| compound | symmetry | functional | average electron transit velocity for the first 50 nm traveled in a 100 kV/cm field at 600 K [10⁷ cm/s] | drift velocity of electrons at 600 K in an electric field of 100 kV/cm [10⁷ cm/s] |
|---|---|---|---|---|
| Rb2Li2GeO4 | P-1 | ensemble Monte Carlo (on r²SCAN's valleys corrected by HSE06) | 0.17 | 0.17 |